First-principles data

Rh (space group Fm3̄m), migration of the nitrogen interstitial
functional: r2SCAN
remark: this method missed its lab check on diffusivities
3D migration energy barrier E_m without zero-point correction: 1.23 eV
migration energy for three-dimensional diffusion including zero-point energy: 1.23 eV

model native oxide of W: a-WO₃, 4.1 OH nm⁻², MoCl5 adsorbed on a full inhibitor layer of butylphosphonic acid (bound by BuPO3H2 + OH* → PC4H10O3* + H2O; 1.4 per nm²), surface cell area 1.46 nm², p = 10 Pa
functional: transition-state theory on rev-vdW-DF2//r2SCAN+rVV10
remark: not checked against measurements; one patch of a glass that a learned potential made; with estimated vibrations
log10(equilibrium coverage) of the molecularly adsorbed species at 400 °C, as a fraction of sites and with reactions neglected: -8.5

Sc₃RhC₄ (space group C2/m), r2SCAN-optimized geometry with lattice parameters c < a < b
functional: r2SCAN + spin-orbit coupling + Boltzmann transport with a constant mean free path
remark: not checked against measurements
transverse orbital magnetoresistance Δρ/ρ at Bλ = 100 T nm (averaged over three axes): 3.6 %
transverse orbital magnetoresistance Δρ/ρ at Bλ = 1000 T nm (averaged over three axes): 73 %
longitudinal orbital MR (three-axis average, field × mean free path = 100 T nm): 1.4 %
longitudinal orbital MR (three-axis average, field × mean free path = 1000 T nm): 18 %

gas-phase dissociation Ti(MeCp)I3 → TiI3 + MeCp
functional: PBE0-D3(BJ)//ωB97X-D3(BJ)
remark: not checked against measurements; the double hybrid and the other functionals disagree
BDE(0 K): 3.31 eV